At the DFT (PBE) level, NbRuAl2 (I-4m2) (remark: doubtful: it includes the strain energy of another functional's geometry) shows an energy of formation of -0.35 eV/atom.
Experiment gives BaO2 (tetragonal, I4/mmm) a formation enthalpy of -630 kJ/mol (298 K). According to SevenNet-0+D3(BJ) (machine-learned potential), BaO2 (Pnma) has an energy of formation of -1.97 eV/atom.
At the AM05 level, L12 AgPt3 (Pm-3m, #221) shows an energy of formation of 0.03 eV/atom.
According to revTPSS, Fe2CoNi (P3m1, #156) (remark: doubtful: it includes the strain energy of another functional's geometry) has an energy of formation of 0.17 eV/atom.
According to DFT-LDA, PbReS2Se2 (P3m1, #156) (remark: doubtful: it includes the strain energy of another functional's geometry) has an energy of formation of -0.01 eV/atom.
At the PET-OMat-S+D3(BJ) (machine-learned potential) level, Cd2Ti2P3Cl3 (C2/m) shows an energy of formation of -0.70 eV/atom.
At the rev-vdW-DF2 level, CsRbScTlCl6 (F-43m) shows an energy of formation of -2.08 eV/atom.
At the DFT-LDA level, ordered Mg0.6Zn0.4O (R-3m, #166) (remark: doubtful: it includes the strain energy of another functional's geometry) shows an energy of formation of -2.31 eV/atom.
At the DFT (PBEsol) level, SrBaHf2O6 (P4/mmm, #123) shows an energy of formation of -3.50 eV/atom.
At the DFT (PBEsol) level, PbSn4S5 (I4/mmm, #139) shows an energy of formation of -0.48 eV/atom.
According to PET-OMat-S (machine-learned potential), Pd3AlPb2Cl2 (Imm2) (remark: doubtful: it includes the strain energy of another functional's geometry) has an energy of formation of -0.41 eV/atom.
At the DFT-LDA level, VSn2S6 (P-3m1, #164) (remark: doubtful: it includes the strain energy of another functional's geometry) shows an energy of formation of -0.60 eV/atom.